Computed values

transition-state theory on r²SCAN+rVV10 (no better than guessing on published processes) predicts that the initial uptake of RuO4 after the inhibitor bis(dimethylamino)dimethylsilane (100 Pa; a full layer wherever it stays) on bare Cu(111) versus methylated amorphous SiO2 (a model of SiOCH), with 2.8 Si-CH3 and 1.4 OH per nm² (precursor at 10 Pa) (remark: this method missed its lab check on sticking probabilities; first steps on ideal surfaces, not a film's selectivity; one patch of a glass that a learned potential made; the limits are for a further step that takes 1 s or no time; the slab may have a lower form; this approach missed its lab check on selectivity; uptake on Cu(111) may be too high; uptake on SiOCH may be too low) has a lower estimate of log10 of the relative uptake rate, Cu(111) vs. SiOCH, at T = 250 °C of 1.1, a lower estimate of log10 of the relative uptake rate, Cu(111) vs. SiOCH, at T = 350 °C of 1.3, an upper bound on log10 of the uptake-rate ratio, Cu(111) to SiOCH, at 250 °C of 3.8 and an upper bound on log10 of the uptake-rate ratio, Cu(111) to SiOCH, at 350 °C of 5.9.